Simulation summary

Within rev-vdW-DF2, the elementary step SiH2OC(CH3)(CHC(CH3)(O))* → SiHOC(CH3)(CHC(CH3)(O))* + H* over the Mo(321) slab (remark: this method missed its lab check) is found to have a forward barrier E_a,fwd, referenced to the adsorbed reactant of 0.14 eV.
the reaction Ru(PhEt)(chd)* → Ru(PhEt)* + chd* on Ru(0001) (PhEt: ethylbenzene, chd: 1,3-cyclohexadiene) was studied in r2SCAN+rVV10//rev-vdW-DF2 (remark: the same calculation in rev-vdW-DF2 missed its lab check; the path may rise further; only an estimate, as no saddle converged), where its forward barrier E_a,fwd, referenced to the adsorbed reactant equals 1.80 eV and its TS energy vs. gas-phase reactant equals -0.59 eV.